First-principles data

[r2SCAN] KLi₃Cu₄F₁₂ in C2/m, No. 12: electron mass (along b) = 6.0 m_e, electron mass (at 12° from c) = 11 m_e, electron mass (at 12° from the normal to the bc plane) = 14 m_e
[r²SCAN+rVV10] Ba₂(C₂HO₄)₂(C₂O₄)·2H₂O in P2₁/c, No. 14: electron mass (at 8° from [10−1]) = 1.7 m_e, electron mass (at 16° from [101]) = 5.4 m_e